HSE12+SOC predicts that the (11-20) surface of KIrS2 (P-3m1) (7.3 Å film) has an electron affinity (EA) of 2.4 eV.

optB88-vdW gives the (001) surface plane of B19 RhMo (Pmma) (14.3 Å thick film) (remark: doubtful: it includes the strain energy of another functional's geometry) a surface energy per unit area of 2.4 J/m2.

PBEsol gives a (100) film of Ba6CaMg (about 10 Å thick ({110} on the underlying tetragonal axes), with Li for the outermost Ca) an electronic DOS in a window of about ±0.2 eV centered on the Fermi energy of 1.619 states/eV per atom.

MACE-MPA-0 (machine-learned potential) gives Rh₄Ir₅CoLa₂ (Immm) (remark: doubtful: the cell and its end members may not have kept one structure) an enthalpy of mixing ΔH_mix from the P6/mmm end members LaIr₃Rh₂ and LaCo₃Rh₂ of -13.00 meV per atom.

r²SCAN gives In substituting for Sc in PdScY (P31m) (site fraction 1/9) a cell parameter a of 7.100 Å, a c of 4.729 Å, a mean dopant-site bond length (CN = 12) of 3.175 Å and a relative change in mean atomic volume of -0.734 %.

r²SCAN predicts that Al₃ZnAg₄Sr₂ (P4̄m2) has a cell parameter a of 4.477 Å and a c of 10.97 Å.

r²SCAN gives a neutral Ba vacancy in Ag₆Ba₂As₅ (I4/mmm) (26-atom simulation cell) an electronic DOS in a window of about ±0.4 eV centered on the Fermi energy of 0.288 states/eV per atom.

PBEsol predicts that AgPt3Au4Al8 (P1) (remark: doubtful: it relaxed to a cell whose proportions differ from the given one's by over 8%) has a cell volume per atom of 16 Å³/atom.